BaO2F (R3m) / PBEsol / electronic density of states near the Fermi level (within about 0.4 eV) 0.799 states/eV per atom
NiInAg2F8 (P2/m, #10) / HSE06 / electronic density of states near the Fermi level (within about 0.4 eV) 0.115 states/eV per atom / DOS spin polarization near EF 99.72 % / maximum atom-resolved spin moment 1.644 Bohr magnetons
Ga6Fe6Mn (Immm, #71), neutral missing Fe atom (V_Fe) (site 2 of 2), 26-atom simulation cell / r2SCAN+rVV10 / electronic density of states near the Fermi level (within about 0.4 eV) 0.480 states/eV per atom / DOS spin polarization near EF -28.28 % / net μ_spin per cell 32.29 Bohr magnetons / maximum atom-resolved spin moment 3.964 Bohr magnetons
ε-TiO, Ti-site Ga (Ga_Ti) (6-fold site), site fraction 1/18 / HSE06 / electronic density of states near the Fermi level (within about 0.4 eV) 0.103 states/eV per atom